Computed values

cadmium ferrite (CdFe2O4); LAK (remark: in its own antiferromagnetic order); total magnetic moment per atom: 0.00 Bohr magnetons per atom
Fe7C3 (Pnma); HSE06 (remark: it relaxed far from the starting structure; in its own antiferromagnetic order); total magnetic moment per atom: 0.00 Bohr magnetons per atom
chromium difluoride (CrF2) (P21/c); rVV10 (remark: in its own antiferromagnetic order); total magnetic moment per atom: 0.00 Bohr magnetons per atom
Er-211 (Er211); revPBE+D3 (remark: in its own antiferromagnetic order; 4f moments left out); total magnetic moment per atom: 0.00 Bohr magnetons per atom